Computed values

r2SCAN on HSE06 geometries predicts that N on O's site next to Y on Ti's site in anatase TiO2 (space group I41/amd) (charge +1, spin 1/2, about Cs symmetry, nucleus: N with 1 O at 1.34 Å, 2 Ti at 1.98 to 2.13 Å and 1 Y at 2.42 Å, part of the defect and with the most spin) has a net spin on the atom (in its Voronoi cell) of 0.669 electrons.
transition-state theory on r2SCAN+rVV10 gives the reaction OH* + EtOH → OEt* + H2O (surface group's replacement) on α-cristobalite SiO2(101) at a hydroxyl coverage of 4.9 nm⁻² (one OH per silanol Si) (1.63 nm² cell) (remark: not checked against measurements) a log10 of the rate of crossing the barrier in s⁻¹ (from the gas at 1 Torr, per free site, 100 °C) of -7.4, a log10 of the rate of crossing the barrier in s⁻¹ (from the gas at 1 Torr, per free site, 200 °C) of -5.8, a log10 of the rate of crossing the barrier in s⁻¹ (from the gas at 1 Torr, per free site, 300 °C) of -4.7, a log10 of the rate of crossing the barrier in s⁻¹ (from the gas at 1 Torr, per free site, 400 °C) of -4.0, a log10 of the rate constant of crossing the barrier in s⁻¹ (from the adsorbed state, 100 °C) of -6.4 and a log10 of the rate constant of crossing the barrier in s⁻¹ (from the adsorbed state, 200 °C) of -2.5.
HSE06 predicts that a Se atom occupying an O lattice site in monoclinic gallium(III) oxide (charge +1, spin 1/2, on the O site with 3 Ga at a mean 1.91 Å, about C1 symmetry, nucleus: O with 4 Ga at 1.88 to 2.14 Å, 2.98 Å from the atom with the most spin) (remark: this charge is never the stable one) has a net p spin on the atom (in its PAW sphere) of 0.024 electrons.
r²SCAN predicts that C substituted for Si at the coincidence heterointerface between (110)-oriented tetragonal MoSi2 and (110)-oriented bcc Ta (one solute atom per 1.06 nm², matched at 3:7 surface cells, rotated by 24.7°, Ta strained by 1.4% and -3.1%) (remark: this method missed its lab check; an idealized interface, with no sites tried inside the Ta; the conductor would break within itself first) has a Rice-Wang change in the work of separation per solute atom (negative if embrittling) (solute on the MoSi2 fracture surface) of 0.40 eV and a change in the work of separation per area (solute on the MoSi2 fracture surface) of 0.06 J/m².
G0W0@ωB97X-D3(BJ)//ωB97X-D3(BJ) gives gaseous CoCl(tmeda) (name: chloro(tetramethylethylenediamine)cobalt) (remark: not checked against measurements) a binding energy of occupied level 13 (counted from the highest, with levels of like energy grouped) of 9.9 eV, a binding energy of occupied level 14 (counted from the highest, with levels of like energy grouped) of 10.0 eV, a binding energy of occupied level 15 (counted from the highest, with levels of like energy grouped) of 10.0 eV, a binding energy of occupied level 16 (counted from the highest, with levels of like energy grouped) of 10.5 eV, a binding energy of occupied level 17 (counted from the highest, with levels of like energy grouped) of 11.1 eV and a binding energy of occupied level 18 (counted from the highest, with levels of like energy grouped) of 11.3 eV.
r²SCAN predicts that Sn on In's site next to Zn on Ga's site in CuAu-I ordered InGaAs2 (space group P-4m2) (In and Ga in alternate (001) planes (the real alloy is mostly random), charge 0, atom: As with 1 Ga at 2.48 Å, 1 Zn at 2.51 Å, 1 Sn at 2.60 Å and 1 In at 2.63 Å, 2.5 Å from the defect) has a Bader charge of As (ground state) of -0.67 e and a change in the Bader charge of As (from the perfect crystal) of 0.02 e.
r2SCAN+rVV10 gives Mg4 cluster adsorbed on monolayer MoSe2 (unreacted with the surface) (remark: this method missed its lab check; a larger cell may hold a lower, longer shape) an energy of the heaped or upright form less the flat-lying form of 0.03 eV.
HSE06 gives a Mg atom occupying an Al lattice site next to a Si atom occupying an Al lattice site in corundum (aluminum oxide) (charge -1, spin 1/2, about C1 symmetry, nucleus: Al with 6 O at 1.83 to 2.01 Å, 3.37 Å from the atom with the most spin) (remark: this charge is never the stable one; the isotropic part lacks core polarization) a principal ²⁷Al hyperfine value (smallest in size) of 19.5 MHz, a principal ²⁷Al hyperfine value (middle in size) of 19.7 MHz and a principal ²⁷Al hyperfine value (largest in size) of 23.1 MHz.
LAK with a full core hole on r2SCAN geometries predicts that an O atom (neighbours Ga at 1.86 Å (which has 5 O), Ga at 1.86 Å (3 O), Ga at 2.16 Å (5 O); 3.13 Å from the defect) at an O vacancy (charge 0; the missing O was bonded to 1 In and 2 Ga; nearest metals Ga at 1.4 Å, Ga at 1.5 Å, In at 2.3 Å, In at 3.3 Å and In at 3.7 Å) in a-InGaZnO4 cooled at a rate of 270 × 10¹² K/s (1 eV broadening, energy scale calibrated to ZnO's measured peak) (remark: such values missed their lab check; a learned potential made the glass; includes a lasting rearrangement of the glass) has an onset of the O K-edge absorption (where the cross-section reaches 0.25 Mb) of 531.79 eV, a centroid of the O K-edge absorption (over 528 to 548 eV) of 538.49 eV, a peak energy of the O K-edge absorption (1st of 2 peaks) of 534.5 eV and a peak energy of the O K-edge absorption (2nd of 2 peaks) of 539.7 eV.
ωB97M-V/SMD//B3LYP-D4 gives the aqueous cleavage of the Si-O bond of Si(OSiH3)2(OH)-OH (a cluster model of SiO2) by F⁻ with NH4⁺ (3 further explicit waters, etchant at 1 mol/L, its parts already together, associative path) (remark: this method missed its lab check) a Gibbs energy of the third transition state relative to the separated reactants (Si-O breaks and H transfer, 25 °C) of 57.6 kJ/mol and a Gibbs energy of the product complex relative to the separated reactants (25 °C) of 22.2 kJ/mol.
r²SCAN gives the 11 O atoms (those within 4 Å of the defect) at an O vacancy (charge +2; the missing O was bonded to 2 In and 1 Ga; nearest metals In at 2.2 Å, In at 2.3 Å, Ga at 2.8 Å, Ga at 3.3 Å and Ga at 3.5 Å) in amorphous InGaO_x (In/Ga = 1/2) (remark: not checked against measurements; a learned potential made the glass; includes a lasting rearrangement of the glass; without the cell's charged background, about 0.2 eV higher per unit of positive charge) a mean initial-state O 1s binding-energy shift (relative to the same atoms without the defect) of 0.10 eV.
optB88-vdW//rev-vdW-DF2 gives atomic H adsorbed on Al/Ni-terminated NiAl(110) precovered with 2.4 dmap per nm² (1.64 nm² cell, dmap: 1-dimethylamino-2-propoxide) (remark: the same calculation in rev-vdW-DF2 missed its lab check on clean surfaces; the layer rearranges into a lower form than its reference; the clean surface's cell may differ in width) a change in adsorption energy from the clean surface (positive if weaker) of -0.06 eV.
ωB97X-D3(BJ) predicts that the product complex of the gas-phase ligand exchange MoO2I2 + Al(N(CH3)2)3 → MoO2(N(CH3)2)I + Al(N(CH3)2)2I (singlet) has an entropy at 298 K and 1 bar relative to the separated reactants of -203.0 J/(mol K), a Mo-N distance (additional bond between the two reactants) of 2.22 Å, a Mo-N Mayer bond order (additional bond between the two reactants) of 0.57, a O-Al distance (additional bond between the two reactants) of 1.80 Å, a O-Al Mayer bond order (additional bond between the two reactants) of 0.78 and a total Hirshfeld charge on the first reactant's atoms of -0.19 e.
r²SCAN gives Al substituting for Mo at the coincidence interface of tetragonal MoSi2(110) with β-Si3N4(0001) (one solute atom per 0.53 nm², matched at 3:1 surface cells, rotated by 29.9°, Si3N4 strained by 3.1% and 2.8%) (remark: not checked against measurements; an idealized interface, with no sites tried inside the Si3N4; the fracture surfaces are metastable; may not be fully relaxed) a free-surface segregation energy from a substitutional site in bulk MoSi2 (negative if bound) (solute on the MoSi2 fracture surface) of -3.09 eV.
RPBE//rev-vdW-DF2 predicts that AlH(CH3)2* dissociation into Al(CH3)2* and H* on Al-terminated Al3Ti(110) with 15.0 preadsorbed F atoms per nm² (1.4 nm² cell) (remark: the layer has a lower arrangement that the search missed; the saddle has no imaginary mode on a rigid slab; the surface itself rearranges; may include a further rebuilding of the surface; it binds differently on the clean surface) has an energy of the transition state less that on the clean surface, both relative to the gas of 0.44 eV.
optB88-vdW on rev-vdW-DF2 geometries gives an ordered monolayer of the carboxylic acid C12H22O2 (R-COOH → RCOO* + H*, R = undec-10-enyl, H* on a surface anion) on adsorbate-free rutile-type SnO2(110) (3.11 molecules per nm², 2 per cell) (remark: not checked against measurements; sensitive to the slab's thickness) a reaction energy per molecule (from the uncoated surface and the gas, negative if favourable) of -3.52 eV.
ωB97M-V//r2SCAN+rVV10 predicts that the etch step HBr(g) → Br (on 2 La) + H (on 1 O), with the surface's La-O formed (HBr splitting its H-Br bond, starting over La and O) on clean (0001)-oriented surface of La2O3 in the hexagonal phase (1.20 nm² cell) (remark: not checked against measurements) has an adsorption energy before reaction (negative if bound) of -0.30 eV and a reaction energy (from the separated reactants to the product) of -2.13 eV.
HSE06 gives interstitial carbon near the interface between nitrided SiO2 and 4H-SiC(11-20) (0.1 Å into the amorphous SiO2 from interface 2, bonded to 1 H + 1 N + 1 Si at charge +2, bonded to 1 O + 2 Si at charge -2) (remark: one site in one model; the defect moves or rebonds away from this site; this method missed its lab check) a vertical level above valence band of 4H-SiC (charge +2 to +1) of 1.14 eV, a relaxation energy after the vertical transition (charge +2 to +1) of 0.94 eV and a mass-weighted displacement ΔQ between the charge states (+2/+1) of 2.2 amu^½ Å.
PBEsol on r2SCAN geometries predicts that a substitutional Sc atom in zirconium (Zr) (space group P63/mmc) (remark: not checked against measurements) has a solution energy (against bulk Sc) of -0.14 eV.
r²SCAN predicts that (Al, Nb) co-doped monoclinic HfO2 (P21/c) with 6.25% Al and 6.25% Nb on the cation sites (clamped to the polar phase's (001) plane at -2% biaxial strain, in its own lowest orientation, one quasi-random Hf28Al2Nb2O64 cell) (remark: not checked against measurements) has an energy relative to the polar Pca21 film of -51.9 meV per formula unit.
r²SCAN gives an oxygen–zinc divacancy in zinc oxide (ZnO) (net spin 1 μB at charge +1 and 0 μB at charge 0) (remark: one charge would lose its carrier to a band) a mass-weighted displacement ΔQ between the charge states (+1/0) of 0.89 amu^½ Å and a largest displacement of an atom between the charge states (+1/0) of 0.06 Å.
HSE06 on r2SCAN+rVV10 geometries gives a free-standing (100) film of 6 cation layers cut from polar orthorhombic (Pca21) Hf0.5Zr0.5O2 (polar axis c, Hf and Zr in alternate planes, with 1 × (3 O replaced by 2 N) on each face per 26 Å² cell) (remark: not checked against measurements) a vacuum level at the polarization's positive face minus that at its negative face of -0.15 eV.
r2SCAN on HSE06 geometries predicts that Na on Al's site in wurtzite AlN (space group P63mc) (charge +1, spin 3/2, about C3v symmetry, nucleus: Al with 4 N at 1.87 to 1.91 Å, 1.91 Å from the atom with the most spin, mean of 3 alike) (remark: the isotropic part lacks core polarization) has an isotropic ²⁷Al hyperfine coupling a of -7.81 MHz and an axial ²⁷Al hyperfine coupling b (A∥ = a + 2b) of 0.32 MHz.
r²SCAN gives an O atom (bonded to 3 In and 1 Zn; 3.01 Å from the defect) at an O vacancy (charge +2; the missing O was bonded to 2 In and 2 Zn; nearest metals In at 2.1 Å, Zn at 2.2 Å, In at 2.6 Å, Zn at 2.8 Å and In at 3.4 Å) in In-Ga-Zn oxide (amorphous, 5:1:3 metal atomic ratio) (remark: such values missed their lab check; a learned potential made the glass) a quadrupole coupling C_Q of ¹⁷O of 1.37 MHz and a field-gradient asymmetry η of 0.16.
r2SCAN+rVV10 gives a perovskite SrZrO3 supercell of 8 formula units with 1 Sr replaced by Bi and another 1 by Na (lowest arrangement found, stress-free, space group P1, pseudocubic axes a ≤ b ≤ c) (remark: not checked against measurements; functionals give different space groups; includes local shifts around the defects) a mean polar displacement of Zr along a of 0.024 Å, a mean polar displacement of Zr along b of 0.017 Å and a mean polar displacement of Zr along c of 0.025 Å.
r2SCAN+rVV10 gives non-polar orthorhombic (Pbcn) HfO2 with Sc on 6.25% of the cation sites and H on 3.12% of the anion sites (stress-free, one quasi-random Hf30Sc2O62H2 cell) a mean Bader charge of Sc of 2.12 e, a mean Bader charge of Hf of 2.73 e, a mean Bader charge of O of -1.37 e and a mean Bader charge of H of -0.67 e.
r2SCAN-D4//ωB97X-D3(BJ) predicts that the gas-phase addition Mo((CH3)3CN)2Cl2 + BH3 → MoH(BH2NC(CH3)3)((CH3)3CN)Cl2 (remark: not checked against measurements; a species has a lower, rearranged form) has a reaction enthalpy at 298 K of -93.2 kJ/mol.
G0W0@ωB97X-D3(BJ)//ωB97X-D3(BJ) gives gaseous SbCl2(NHtBu) (name: (tert-butylamido)dichloroantimony) (remark: not checked against measurements) a binding energy of occupied level 20 (counted from the highest, with levels of like energy grouped) of 24.3 eV, a binding energy of occupied level 21 (counted from the highest, with levels of like energy grouped) of 24.4 eV, a binding energy of occupied level 22 (counted from the highest, with levels of like energy grouped) of 25.2 eV and a binding energy of occupied level 23 (counted from the highest, with levels of like energy grouped) of 27.8 eV.
LAK ΔSCF on r2SCAN geometries gives a Ti atom (bonded to 5 N at 1.98 to 2.25 Å and 1 Si at 2.98 Å; 2.2 Å from the defect's centre; in the electrode's outer plane) at an O vacancy (2.0 Å into the amorphous SiO2 from the electrode's outer plane) in a stack of metal-insulator-metal stack (amorphous SiO2, TiN(001) electrodes, O excess of 1.7 atoms/nm²) (remark: atoms' shifts narrowly missed their lab check; one small model of the interface) a core-level Ti 2p binding-energy shift (relative to the same atom without the defect) of -0.15 eV.
PBEsol at r2SCAN's lattice predicts that a Mg atom occupying a Si lattice site next to a Ti atom occupying a Si lattice site in 4H-silicon carbide (4H polytype, charge -1, C1 symmetry, local vibrational mode: the highest of 4, mostly of atoms other than the defect's Mg, in a phonon gap) (remark: its lab check passed, but had no case like this) has a harmonic wavenumber of 687 cm-1.
DD-PBE0 on r2SCAN+rVV10 geometries gives TiO2 in the rutile structure with Sc on 1 of the Ti sites and Cl on 1 of the O sites in 16 formula units (lowest arrangement found, stress-free, space group Cm) (remark: not checked against measurements; the rutile cell can't hold a distortion that may lower it) a calculated band gap of 3.22 eV.
DD-PBE0 on HSE06 geometries predicts that a W atom occupying a Hf lattice site next to an Y atom occupying a Hf lattice site in monoclinic hafnia (charge 0, spin 1/2, about C1 symmetry, nucleus: O with 1 W at 1.93 Å and 2 Hf at 2.16 to 2.17 Å, 1.93 Å from the atom with the most spin) has an isotropic ¹⁷O hyperfine coupling a of 3.51 MHz, an axial ¹⁷O hyperfine coupling b (A∥ = a + 2b) of -5.51 MHz and a net spin on the atom (in its Voronoi cell) of 0.029 electrons.